Computed values

Crystal & Space group & Case & Functional & Result \\
\hline
NaLiBe2P2 & P-3m1 & - & PBEsol & effective mass of electrons 0.40 mₑ \\
Ti2Ta2Ru3Cu(11-20) slab & R3m & film thickness 8.7 Å & r2SCAN & workfunction 4.50 eV \\